- monoclinic Sr3CaAg6In2 in No. 6: DFT-LDA (remark: doubtful: it includes the strain energy of another functional's geometry) energy of mixing from Sr2Ag3In and Ca2Ag3In in the Cm structure 3.437 meV/atom
- tetragonal LaYV2O8 in No. 82, (100)-plane biaxial strain: -2%: r2SCAN meta-GGA (remark: without LO-TO splitting) highest zone-center phonon 860 cm-1
- ScCu2Al in Fm-3m: DFT-LDA density of states within about 0.2 eV of the Fermi level 0.384 states/eV per atom, mean Fermi velocity 5.737 10⁵ m/s
- monoclinic V2TaNbC4 in No. 10: r2SCAN+SOC volume 10.1 Å³/atom
- tetragonal HfMoN in No. 129: HSE06 hybrid DFT formation energy -1.21 eV/atom
- tetragonal Ag2ZnPbSe4 in No. 121, at 3 GPa: DFT (PBEsol) lowest optical phonon at the zone centre (negative if imaginary) 24.67 cm⁻¹
- Cu2InAlTe4 in I-4: DFT (PBEsol) lowest optical phonon at the zone centre (negative if imaginary) 52.26 cm⁻¹, mean lattice thermal conductivity at 300 K 8.751 W/(m K), lattice thermal conductivity across the c axis at 300 K 8.990 W/(m K), lattice thermal conductivity along the c axis at 300 K 8.274 W/(m K), mean lattice thermal conductivity at 300 K with a single isotope of each element 8.906 W/(m K)
- tetragonal Fr2NbOF5 in No. 107: DFT (PBEsol) shear modulus (Hill average) 4.73 GPa, Young's modulus (Hill average) 12.76 GPa, elastic constant C11 20.59 GPa, elastic constant C12 11.68 GPa, elastic constant C13 10.54 GPa